When Mg2Ni3Si Laves phase is calculated with PBEsol, the mean atomic volume is 12.9 Å³ per atom.

We ran HSE06 on the lead silicide Pb2Si in I-4m2 (remark: without LO-TO splitting) and found that its highest-frequency Γ mode without LO–TO splitting is 295 cm^-1.

We ran HISS on the magnesium mercury zinc telluride MgHgZnTe3 in Cm and found that its CBM effective mass is 0.13 m0.

We ran HSE06+D3 on ZrSSe in P2_1/m (+0.75% (100) biaxial strain) and found that its maximum distance from Se to its first-shell neighbors is 2.697 Å and its ε⊥ (normal to the (100) plane) is -0.318 %.